{"compound": "N₂ on a suspended single layer of MoS₂", "system": "coverage 0.72 per nm², intact", "method": "r²SCAN+rVV10", "shortest nonbonded distance from N of the adsorbed species to S of the substrate surface [Å]": 3.61, "largest change in N-N bond length on adsorption [Å]": 0.001}